Simulation summary

We ran BEEF-vdW on rev-vdW-DF2 geometries on an ordered monolayer of the carboxylic acid C7H6O2 (R-COOH → RCOO* + ½ H2, R = phenyl) on bare Ag(111) surface (Γ = 3.47 molecules nm⁻², 1/cell) (remark: this kind of calculation missed its lab check; such changes were mostly too negative) and found that its work function difference (coated minus uncoated) is -0.41 eV.
When Rh substituting for Si in beta-silicon nitride (charge -1, spin 1, about C1 symmetry, nucleus: N with 2 Si at 1.67 to 1.68 Å and 1 Rh at 1.91 Å, 1.91 Å from the atom with the most spin) is calculated with DD-PBE0 on HSE06 geometries, the a_iso(¹⁴N) is 7.74 MHz, the ¹⁴N dipolar HFCC A_dip (A∥ = A_iso + 2A_dip) is -2.49 MHz, the CQ(¹⁴N) is -1.74 MHz and the atomic spin population (Voronoi partitioning) is 0.190 electrons.